{"formula": "reaction Cu(P(CH3)3)(Cp)* + H* → Cu(P(CH3)3)* + CpH* on Al-terminated θ-CuAl2(001) precovered with 16.4 H per nm²", "case": "1.83 nm² cell", "xc": "rev-vdW-DF2", "remark": "this method missed its lab check on clean surfaces' barriers; the barrier may be too high, as the path starts above the reactants' lowest state; the surface itself rearranges; the layer rearranges into a higher form than its reference, and a lower one may exist; may include a further rebuilding of the surface; DFT didn't follow the whole path; the clean surface's cell may differ in width; the clean surface's value is doubtful; it binds differently on the clean surface", "ETS(covered) − ETS(clean), both relative to the gas phase [eV]": 1.52}
{"formula": "BN", "sg": "F-43m", "case": "Mn on B's site, charge 0, spin 2, about D2d symmetry, nucleus: N with 3 B at 1.50 to 1.54 Å and 1 Mn at 1.81 Å, 1.81 Å from the atom with the most spin, mean of 4 alike", "xc": "HSE06", "remark": "the ground state is unsure", "isotropic hyperfine parameter A_iso of ¹⁴N [MHz]": -0.54, "dipolar hyperfine coupling T of ¹⁴N (A∥ = A_iso + 2T) [MHz]": 0.78, "quadrupolar coupling constant CQ for nitrogen-14 [MHz]": -1.68, "electric field gradient asymmetry parameter": 0.07, "∫(ρ↑ − ρ↓) dV over the atom's Voronoi cell [electrons]": 0.054, "p contribution to the site's PAW-sphere spin magnetisation [electrons]": 0.013}
{"formula": "TiO2(001) (anatase, hydroxylated, terminal OH at 4.7 nm⁻²)", "case": "surface O atom (bonded to H and 2 Ti, and to Ti of the adsorbate; 1.2 Å below the adsorbate-free surface's top heavy atom) beside the adsorbed product of the step O-Ti(OEt)3* + H2O → O-Ti(OH)(OEt)2* + EtOH (earlier: Ti(OEt)4 monomer binds at O-H and loses OEt as EtOH), coverage 0.78 per nm²", "xc": "HSE06 ΔSCF on r2SCAN+rVV10 geometries", "remark": "its lab check passed, but had no case like this; the real surface's full reconstruction is left out; the product may have lower forms", "O 1s binding energy (referenced to the vacuum level of the adsorbate-free surface, calibrated to one measured line) [eV]": 537.09, "O 1s CLS relative to the substrate component [eV]": 1.33}
{"formula": "non-crystalline In-Ga oxide of metal composition In:Ga = 1:2", "case": "In atom (with a share of the trapped electrons; neighbours O at 2.13, 2.27, 2.31, 2.46 and 2.53 Å; nearest metal Ga at 2.64 Å; 1.68 Å from the defect) at an O vacancy (charge 0; the missing O was bonded to 2 In and 1 Ga; nearest metals Ga at 1.6 Å, In at 1.7 Å, In at 2.7 Å, In at 2.9 Å and Ga at 3.4 Å)", "xc": "HSE06 ΔSCF on r2SCAN geometries", "remark": "not checked against measurements; a learned potential made the glass", "ΔEB(In 3d) with respect to the pristine-film In average [eV]": -0.07}
{"formula": "amorphous indium gallium zinc oxide with an atomic ratio of In:Ga:Zn = 2:3:1", "case": "In atom (bonded to 6 O; 2.56 Å from the defect) at an O vacancy holding two H (charge +2; as one H on metal and a hydroxyl; the missing O was bonded to 2 In and 1 Ga; nearest metals Ga at 1.8 Å, In at 2.1 Å, In at 2.5 Å, Ga at 2.9 Å and Zn at 3.1 Å)", "xc": "r2SCAN", "remark": "not checked against measurements; a learned potential made the glass; without the cell's charged background, about 0.2 eV higher per unit of positive charge; with the core hole its sign may differ", "initial-state chemical shift of the In 1s binding energy from its mean in the defect-free film [eV]": 0.17, "initial-state contribution to the In 1s binding energy shift, referenced to the same atom with no defect present [eV]": 0.39}
{"formula": "cluster of 6 silver atoms on a silanized, (101)-oriented α-cristobalite SiO2 substrate with 2.4 trimethylsilyloxy and 2.4 OH groups per square nanometre", "case": "unreacted with the surface", "xc": "HSE06+D3(BJ)//r2SCAN+rVV10", "remark": "the same calculation in r2SCAN+rVV10 missed its lab check; may include a change of the surface itself; an atom lies within the surface; a lower flat form between the capping groups may have been missed; the flat form isn't level", "total energy difference, heaped or upright configuration minus flat-lying configuration [eV]": -0.57}
{"formula": "InGaZnO4 in a low-density amorphous state at 5.53 g/cm³", "case": "O atom (neighbours Ga at 1.84 Å (which has 4 O), In at 2.10 Å (4 O), In at 2.14 Å (4 O); 3.48 Å from the defect) at an O vacancy (charge 0; the missing O was bonded to 3 In and 1 Zn; nearest metals In at 1.7 Å, Zn at 2.0 Å, In at 2.5 Å, In at 2.9 Å and In at 2.9 Å)", "xc": "r2SCAN with a full core hole", "remark": "such values missed their lab check; a learned potential made the glass", "O K-edge absorption onset shift relative to the same atom without the defect [eV]": -0.07, "shift in the center of gravity of the O K-edge absorption relative to the same atom without the defect [eV]": 0.10}
{"formula": "RuSi", "sg": "#221", "case": "vacancy-assisted Be migration, on Ru's site, paired with a vacancy of Ru", "xc": "RPBE on r2SCAN geometries", "remark": "the same calculation in r2SCAN missed its lab check; an upper bound", "extrinsic diffusion activation energy (fixed vacancy concentration) [eV]": 2.87}